Computed values

crystal, symmetry, theory, result
YI2, R3m, r2SCAN+rVV10, Y–I nearest-neighbor distance 3.10 Å
Hf2ZnN, "R-3m, No. 166", r²SCAN, Hf–N nearest-neighbor distance 2.24 Å; Hf–Zn nearest-neighbor distance 2.87 Å